DFT results

Task: estimate the DFT (r2SCAN) result for Ag2SbBS4 (space group Pmn21, orthorhombic).
Answer: mean Ag Bader volume 20.6 Å3, mean Sb Bader volume 23.7 Å3, mean B Bader volume 3.9 Å3 and mean S Bader volume 23.8 Å3